N dangling bond (backed by three Ga) with added H near the interface of SiO2 on the polar faces of Al0.25Ga0.75N, 1.1 Å into the Al0.25Ga0.75N from interface 2, the N face, (000-1), of Al0.25Ga0.75N against SiO2 | TASK (remark: one site in one model; shallow levels aren't counted; a lower structure may be missing) | stable charge across the gap of Al0.25Ga0.75N 0.00 e
an N dangling bond (backed by two Ga and one Al) with S in place of the N near the interface of Al2O3 on Al0.25Ga0.75N(0001), 1.3 Å into the Al0.25Ga0.75N from interface 2, the N face, (000-1), of Al0.25Ga0.75N against Al2O3 | HISS (remark: one site in one model; shallow levels aren't counted) | stable charge across the gap of Al0.25Ga0.75N 0.00 e